1. h-yttrium indium oxide: r²SCAN (remark: signs depend on the cell's orientation) piezoelectric stress coefficient (e15) 0.00 C/m², piezoelectric stress coefficient (e31) -0.05 C/m², piezoelectric stress coefficient (e33) -0.04 C/m²
2. 2H-zinc selenide: r²SCAN (remark: signs depend on the cell's orientation) piezoelectric stress coefficient (e15) -0.04 C/m², piezoelectric stress coefficient (e31) -0.06 C/m², piezoelectric stress coefficient (e33) 0.01 C/m²
3. α-cadmium diphosphide: r²SCAN (remark: signs depend on the cell's orientation) piezoelectric stress coefficient (e15) -0.01 C/m², piezoelectric stress coefficient (e24) 0.05 C/m², piezoelectric stress coefficient (e31) -0.09 C/m², piezoelectric stress coefficient (e32) -0.04 C/m², piezoelectric stress coefficient (e33) -0.01 C/m²
4. Cs4Cu3F10 [C2]: r²SCAN and HSE06 (remark: signs depend on the cell's orientation) piezoelectric stress coefficient (e14) -0.01 C/m², piezoelectric stress coefficient (e16) -0.01 C/m², piezoelectric stress coefficient (e21) -0.05 C/m², piezoelectric stress coefficient (e22) -0.06 C/m², piezoelectric stress coefficient (e23) 0.05 C/m², piezoelectric stress coefficient (e25) 0.03 C/m²
5. CaMg2MoN4 [Pmn21]: r²SCAN (remark: signs depend on the cell's orientation) piezoelectric stress coefficient (e15) 0.08 C/m², piezoelectric stress coefficient (e24) 0.41 C/m², piezoelectric stress coefficient (e31) 0.59 C/m², piezoelectric stress coefficient (e32) 0.32 C/m², piezoelectric stress coefficient (e33) -1.19 C/m²
6. Zr3GeO8 [I-42m]: r²SCAN (remark: signs depend on the cell's orientation) piezoelectric stress coefficient (e14) 2.24 C/m², piezoelectric stress coefficient (e36) 0.62 C/m²
7. Gd2WO6 [P212121]: r²SCAN and HSE06 (remark: signs depend on the cell's orientation) piezoelectric stress coefficient (e14) 0.14 C/m², piezoelectric stress coefficient (e25) 0.67 C/m², piezoelectric stress coefficient (e36) -0.13 C/m²
8. wurtzite-derived beryllium silicon nitride: r²SCAN (remark: signs depend on the cell's orientation) piezoelectric stress coefficient (e15) 0.00 C/m², piezoelectric stress coefficient (e24) 0.00 C/m², piezoelectric stress coefficient (e31) -0.15 C/m², piezoelectric stress coefficient (e32) -0.16 C/m², piezoelectric stress coefficient (e33) 0.39 C/m²